An ordered monolayer of the phosphonic acid C11H26NO3P (R-PO(OH)2 → RPO3H* + H*, R = 11-aminoundecyl, H* on a surface anion) on bare monoclinic HfO2(-111) was studied in BEEF-vdW on rev-vdW-DF2 geometries (remark: this kind of calculation missed its lab check; at one density or more, a proton has passed between the heads, so the equation gives their average form; at one density or more, protons moved, so the layer isn't quite the equation's product), where its surface density that minimises the energy per molecule, of the two values 2.29 and 4.58 equals 2.29 molecules/nm².